Calculated properties

compound; symmetry; case; theory; near-Fermi-level density of states (DOS, window half-width ≈ 0.4 eV) [states/eV per atom]
Y4Au3Al; Pmm2; Cd substituting for Au (site 1 of 3), 1 in 12; OFR2; 0.832